Mg₄Nb₂O₉ in P3̄c1, No. 165 / RPBE (remark: of the electrons alone, at long wavelengths) / refractive index 2.00 / birefringence 0.0159